Relaxed structures from a DFT study of these cases:
- interstitial O in NbN (P-6m2)
- a neutral N vacancy in NbN (P-6m2)
- O trapped at a vacancy of N in NbN (P-6m2)
- a neutral Nb vacancy in NbN (P-6m2)
- O trapped at a vacancy of Nb in NbN (P-6m2)
- O migration by the interstitial mechanism in NbN (P-6m2)

They can include metastable forms, forms that only their symmetry keeps from distorting, and reference structures, such as a clean host or a free molecule. Many lattices were held, and may come from another functional. Learned potentials proposed many of the starting structures, and made any amorphous part.

A supercell (64 N, 64 Nb and 1 O atoms), relaxed in r2SCAN:
129
Lattice="0 0 11.5943 11.8915 0 0 -5.9458 10.2983 0" pbc="T T T"
Nb 5.973 0 0
Nb 8.893 0 0
Nb 4.469 2.579 0
Nb 7.433 2.578 0
Nb 10.398 2.579 0
Nb 1.487 2.739 0.001
Nb 5.951 5.146 0
Nb 8.916 5.146 0
Nb -0.013 5.171 0
Nb 2.988 5.172 0
Nb -1.473 7.701 0
Nb 1.487 7.723 0
Nb 4.447 7.699 0
Nb 7.433 7.713 0
Nb -2.831 10.217 0
Nb 5.804 10.215 -0.001
N 5.954 1.721 1.45
N 8.911 1.722 1.45
N -0.092 1.77 1.528
N 3.066 1.771 1.528
N -1.495 4.295 1.451
N 1.487 4.327 1.462
N 4.467 4.296 1.451
N 7.432 4.291 1.451
N -2.973 6.856 1.45
N 0.002 6.867 1.456
N 2.971 6.867 1.456
N 5.946 6.856 1.451
N -4.46 9.333 1.528
N -1.456 9.423 1.462
N 1.486 9.438 1.456
N 4.428 9.422 1.462
Nb 5.953 -0.001 2.905
Nb 1.487 2.577 2.897
Nb 4.474 2.583 2.912
Nb 7.433 2.576 2.901
Nb 10.392 2.582 2.912
Nb -2.973 5.148 2.901
Nb 5.948 5.148 2.901
Nb -0.002 5.155 2.905
Nb 2.976 5.155 2.905
Nb -1.482 7.718 2.905
Nb 1.487 7.723 2.903
Nb 4.456 7.718 2.905
Nb 7.433 7.707 2.912
Nb -2.97 10.297 2.897
Nb 2.967 10.297 2.905
Nb 5.944 10.296 2.897
N 1.487 4.292 4.349
N 0.001 6.867 4.35
N 2.972 6.866 4.35
N -1.486 9.44 4.348
N 1.486 9.439 4.35
N 4.459 9.44 4.349
N 0 1.716 4.35
N 2.973 1.717 4.35
N 5.951 1.713 4.354
N 8.914 1.713 4.354
N -1.486 4.297 4.354
N 4.459 4.297 4.354
N 7.432 4.291 4.351
N -2.967 6.863 4.354
N 5.94 6.863 4.354
N -4.46 9.44 4.35
Nb 0.001 -0.001 5.797
Nb 2.973 0 5.797
Nb 5.947 -0.001 5.797
Nb -1.486 2.574 5.797
Nb 1.487 2.574 5.797
Nb 4.461 2.574 5.797
Nb 7.433 2.573 5.797
Nb -2.971 5.149 5.797
Nb 0.001 5.149 5.797
Nb 2.973 5.149 5.797
Nb 5.946 5.149 5.797
Nb -4.458 7.723 5.797
Nb -1.485 7.724 5.797
Nb 1.487 7.723 5.797
Nb 4.46 7.723 5.797
Nb 2.974 10.297 5.797
N 0 1.717 7.244
N 2.973 1.717 7.244
N 5.951 1.713 7.24
N 8.914 1.713 7.24
N -1.486 4.297 7.24
N 1.487 4.292 7.245
N 4.459 4.297 7.24
N 7.432 4.291 7.243
N -2.967 6.863 7.24
N 0.001 6.866 7.244
N 2.972 6.866 7.244
N 5.94 6.863 7.24
N -4.46 9.44 7.244
N -1.486 9.44 7.246
N 1.486 9.438 7.244
N 4.459 9.44 7.245
Nb 5.953 -0.001 8.69
Nb 1.487 2.577 8.698
Nb 4.474 2.583 8.682
Nb 7.433 2.576 8.693
Nb 10.392 2.582 8.681
Nb -2.973 5.148 8.693
Nb 5.948 5.148 8.693
Nb -0.002 5.154 8.69
Nb 2.976 5.154 8.69
Nb -1.482 7.718 8.69
Nb 1.487 7.723 8.691
Nb 4.456 7.718 8.69
Nb 7.433 7.707 8.682
Nb -2.97 10.297 8.697
Nb 2.967 10.297 8.69
Nb 5.944 10.296 8.698
N 5.954 1.721 10.144
N 8.911 1.721 10.144
N -0.093 1.77 10.066
N 3.066 1.771 10.066
N -1.495 4.295 10.144
N 1.487 4.327 10.133
N 4.468 4.296 10.143
N 7.432 4.291 10.143
N -2.973 6.856 10.144
N 0.002 6.867 10.138
N 2.971 6.867 10.138
N 5.946 6.856 10.143
N -4.46 9.332 10.066
N -1.456 9.423 10.133
N 1.486 9.438 10.138
N 4.428 9.422 10.133
O 1.487 0.858 11.592

A supercell (63 N, 64 Nb and 1 O atoms), relaxed in r2SCAN:
128
Lattice="0 0 11.5943 11.8915 0 0 -5.9458 10.2983 0" pbc="T T T"
Nb 2.972 0 -0.001
Nb 5.947 -0.001 0
Nb 8.921 0 -0.001
Nb 4.461 2.574 -0.001
Nb 7.432 2.574 -0.001
Nb -2.973 5.148 -0.001
Nb 0.001 5.146 -0.001
Nb 2.974 5.148 -0.001
Nb 5.947 5.148 0
Nb -4.459 7.722 -0.001
Nb -1.486 7.722 0
Nb 1.488 7.722 0
Nb 4.46 7.722 -0.001
O 0 1.716 1.449
N 2.962 1.719 1.449
N 5.946 1.718 1.449
N 8.929 1.719 1.449
N -1.484 4.279 1.449
N 1.484 4.279 1.449
N 4.46 4.291 1.449
N 7.431 4.291 1.449
N -2.975 6.864 1.449
N 0 6.862 1.449
N 2.975 6.864 1.449
N 5.946 6.864 1.449
N -4.468 9.447 1.449
N -1.489 9.441 1.449
N 1.489 9.441 1.449
N 4.468 9.448 1.449
Nb 2.972 0 2.898
Nb 5.947 0 2.898
Nb 8.921 0 2.899
Nb 1.501 2.582 2.916
Nb 4.461 2.574 2.898
Nb 7.432 2.574 2.898
Nb 10.392 2.582 2.916
Nb -2.973 5.148 2.898
Nb 0.001 5.146 2.898
Nb 2.975 5.148 2.898
Nb 5.946 5.148 2.898
Nb -4.459 7.722 2.898
Nb -1.486 7.722 2.898
Nb 1.488 7.722 2.898
Nb 4.46 7.722 2.898
Nb 5.946 10.281 2.916
N 0 1.716 4.344
N 2.974 1.72 4.346
N 5.946 1.717 4.346
N 8.918 1.72 4.346
N -1.49 4.289 4.345
N 1.49 4.289 4.346
N 4.46 4.291 4.347
N 7.431 4.291 4.347
N -2.974 6.864 4.346
N 0 6.863 4.346
N 2.974 6.864 4.346
N 5.946 6.864 4.347
N -4.463 9.437 4.346
N -1.488 9.44 4.346
N 1.488 9.44 4.346
N 4.463 9.437 4.346
Nb -1.486 2.574 5.799
Nb 1.487 2.574 5.799
Nb 4.461 2.574 5.797
Nb 7.432 2.574 5.797
Nb -2.973 5.149 5.797
Nb 0.001 5.148 5.798
Nb 2.975 5.149 5.797
Nb 5.947 5.148 5.797
Nb -4.459 7.721 5.797
Nb -1.486 7.723 5.796
Nb 1.487 7.723 5.796
Nb 4.46 7.721 5.797
Nb -5.945 10.297 5.799
Nb -2.972 10.297 5.798
Nb 0.001 10.297 5.796
Nb 2.974 10.297 5.798
N 0 1.716 7.246
N 2.974 1.716 7.246
N 5.946 1.716 7.246
N 8.918 1.716 7.246
N -1.487 4.291 7.246
N 1.487 4.291 7.246
N 4.459 4.29 7.246
N 7.432 4.29 7.246
N -2.973 6.865 7.246
N 0 6.864 7.246
N 2.973 6.865 7.246
N 5.946 6.865 7.246
N -4.459 9.439 7.246
N -1.487 9.44 7.246
N 1.487 9.44 7.246
N 4.459 9.439 7.246
Nb -1.486 2.574 8.693
Nb 1.487 2.574 8.693
Nb 4.461 2.574 8.695
Nb 7.432 2.574 8.695
Nb -2.973 5.149 8.695
Nb 0.001 5.148 8.694
Nb 2.975 5.149 8.695
Nb 5.947 5.148 8.695
Nb -4.459 7.721 8.695
Nb -1.486 7.723 8.696
Nb 1.487 7.723 8.696
Nb 4.46 7.721 8.695
Nb -5.945 10.297 8.693
Nb -2.972 10.297 8.694
Nb 0.001 10.297 8.696
Nb 2.973 10.297 8.694
N 0 1.716 10.148
N 2.973 1.72 10.147
N 5.946 1.717 10.146
N 8.918 1.72 10.146
N -1.49 4.289 10.146
N 1.49 4.289 10.147
N 4.46 4.291 10.145
N 7.431 4.291 10.145
N -2.974 6.864 10.146
N 0 6.863 10.146
N 2.974 6.864 10.146
N 5.946 6.864 10.145
N -4.463 9.437 10.147
N -1.488 9.44 10.146
N 1.488 9.44 10.146
N 4.463 9.437 10.146
Nb 1.501 2.582 11.576
Nb 10.392 2.582 11.576
Nb 5.946 10.281 11.576

A supercell (64 N, 63 Nb and 1 O atoms), relaxed in r2SCAN:
128
Lattice="0 0 11.5943 11.8915 0 0 -5.9458 10.2983 0" pbc="T T T"
Nb 5.944 0.001 0
O 10.711 0.682 0
Nb -1.435 2.565 0.001
Nb 1.441 2.579 0
Nb 4.449 2.569 0
Nb 7.448 2.565 0
Nb 2.974 5.149 0
Nb 8.917 5.149 0
Nb 0 5.154 0
Nb 5.946 5.161 0
Nb -1.492 7.727 0
Nb 1.482 7.721 0
Nb -4.45 7.768 0.001
Nb 4.433 7.762 0.001
Nb -3.007 10.269 0.001
Nb 3.007 10.259 0
N 2.963 1.712 1.437
N 5.946 1.716 1.445
N 1.497 4.302 1.44
N 4.463 4.289 1.446
N 7.432 4.29 1.445
N -2.983 6.864 1.437
N -0.008 6.87 1.446
N 2.969 6.851 1.44
N 5.945 6.876 1.437
N -1.49 9.449 1.437
N 8.881 1.738 1.515
N -1.486 4.307 1.452
N -4.365 9.386 1.49
N 1.472 9.432 1.452
N 0.069 1.895 1.584
N 4.338 9.291 1.584
Nb -5.94 10.295 2.771
Nb -1.473 2.586 2.902
Nb 1.501 2.602 2.92
Nb 4.464 2.572 2.898
Nb 7.431 2.575 2.905
Nb 2.977 5.147 2.898
Nb 5.95 5.146 2.898
Nb -2.971 5.151 2.898
Nb -0.002 5.16 2.901
Nb -4.446 7.725 2.897
Nb -1.486 7.723 2.899
Nb 1.476 7.72 2.901
Nb 4.443 7.697 2.92
Nb -2.968 10.286 2.897
Nb -0.001 10.296 2.898
Nb 2.969 10.281 2.902
N 0.006 1.705 4.342
N 4.465 4.288 4.349
N -2.972 6.867 4.35
N -0.004 6.868 4.349
N -4.471 9.447 4.33
N -1.488 9.438 4.35
N 4.472 9.44 4.342
N 2.981 1.713 4.359
N 5.946 1.713 4.351
N 8.921 1.715 4.357
N -1.484 4.295 4.354
N 1.487 4.3 4.357
N 7.435 4.292 4.351
N 2.965 6.861 4.357
N 5.953 6.86 4.359
N 1.484 9.436 4.354
Nb 0.001 -0.001 5.798
Nb 2.969 0 5.798
Nb -1.481 2.569 5.797
Nb 1.489 2.57 5.797
Nb 4.462 2.571 5.797
Nb 7.438 2.571 5.797
Nb -2.97 5.15 5.797
Nb 2.974 5.149 5.797
Nb 5.951 5.149 5.797
Nb 0 5.151 5.797
Nb -4.462 7.727 5.798
Nb -1.489 7.725 5.798
Nb 1.485 7.723 5.797
Nb 4.464 7.724 5.798
Nb 0 10.296 5.798
Nb 2.98 10.297 5.797
N 2.981 1.713 7.236
N 5.946 1.713 7.244
N 8.921 1.715 7.238
N -1.484 4.295 7.241
N 1.487 4.3 7.238
N 4.465 4.288 7.246
N 7.435 4.292 7.244
N -2.972 6.867 7.245
N -0.004 6.868 7.246
N 2.965 6.861 7.237
N 5.953 6.86 7.236
N -1.488 9.438 7.245
N 1.484 9.436 7.241
N 0.006 1.705 7.253
N -4.471 9.447 7.265
N 4.472 9.44 7.253
Nb -1.473 2.586 8.693
Nb 1.501 2.602 8.675
Nb 4.464 2.572 8.697
Nb 7.431 2.575 8.69
Nb 2.977 5.146 8.697
Nb 5.95 5.146 8.697
Nb -2.972 5.151 8.697
Nb -0.002 5.16 8.694
Nb -4.447 7.725 8.698
Nb -1.486 7.723 8.696
Nb 1.475 7.72 8.694
Nb 4.442 7.697 8.675
Nb -2.968 10.286 8.698
Nb -0.001 10.296 8.697
Nb 2.969 10.281 8.693
Nb -5.94 10.295 8.824
N 0.069 1.896 10.011
N 4.338 9.291 10.011
N 8.881 1.738 10.079
N -1.486 4.307 10.143
N 4.463 4.289 10.149
N -0.008 6.87 10.149
N -4.365 9.386 10.105
N 1.472 9.432 10.143
N 2.963 1.712 10.158
N 5.946 1.716 10.15
N 1.497 4.302 10.155
N 7.432 4.29 10.15
N -2.983 6.864 10.158
N 2.968 6.851 10.155
N 5.944 6.876 10.158
N -1.49 9.449 10.158
